compound & system & method & remark & result \\
\hline
InGaZnO$_4$ in the amorphous state & O atom (bonded to 1 In and 2 Ga; 2.82 Å from the defect) at an O vacancy holding one H (charge +1; as H on metal; the missing O was bonded to 3 In and 1 Zn; nearest metals Zn at 2.1 Å, In at 2.1 Å, In at 2.6 Å, In at 2.8 Å and Ga at 3.0 Å) & r2SCAN meta-GGA & such values missed their lab check; a learned potential made the glass; the structure isn't a minimum in HSE06 & nuclear quadrupole coupling constant C_Q of ¹⁷O 5.42 MHz; electric field gradient asymmetry parameter 0.07 \\
a-InGaZnO (In:Ga:Zn = 10:1:1) & O atom (bonded to 2 In and 1 Ga; 2.78 Å from the defect) at an O vacancy holding two H (charge +2; as one H on metal and a hydroxyl; the missing O was bonded to 3 In and 1 Zn; nearest metals In at 1.9 Å, In at 2.3 Å, Zn at 2.6 Å, In at 2.8 Å and In at 3.4 Å) & HSE06 on r2SCAN geometries & such values missed their lab check; a learned potential made the glass & nuclear quadrupole coupling constant C_Q of ¹⁷O 4.13 MHz \\